DFT (r2SCAN) run on Sc8As4S3 (space group C2/m, #12), In at the Sc position (In_{Sc}) (next to 3 As and 2 S), 6.25% In substitution finished: density of states within about 0.4 eV of the Fermi level = 0.393 states/eV per atom
HSE06+D3(BJ) run on W3NbS6Te2 (space group Cm, #8), neutral S vacancy defect (Vac_{S}) (site 3 of 6), supercell of 24 atoms (remark: doubtful: the average over energy may be far from the value at the Fermi level itself, and can even change the other way) finished: density of states within about 0.4 eV of the Fermi level = 0.097 states/eV per atom
DD-r2SCANH run on Cd4PbS3Se2 (space group C2/m, #12), Mn at the Cd position (Mn_{Cd}) (next to 3 S and 3 Se), 1 in every 12 substituted finished: net spin moment of the cell = 5 μB, largest spin moment on one atom = 4.595 μB
DFT-PBEsol run on Fe5B2 (space group Cmmm), (100) surface, 5.8 Å film finished: net magnetic moment = 1.48 μB per atom
DFT (r2SCAN) run on PtZrSSe3, two-dimensional structure (remark: doubtful) finished: ionization potential = 5.74 eV
HSE12 run on CuAl(0 1 0) (space group P2_1/m, #11), t_film = 10.0 Å finished: density of states within about 0.2 eV of the Fermi level = 0.277 states/eV per atom
DFT (r2SCAN) run on Ga2In5As2Sb5 (space group R3m, #160) finished: lattice constant a = 4.462 Å, lattice constant c = 76.67 Å
PET-OMat-S (machine-learned potential) run on Mg2Pd3Sn (space group P-3m1), (10-10) surface, 15.6 Å film finished: surface energy = 1.02 J/m²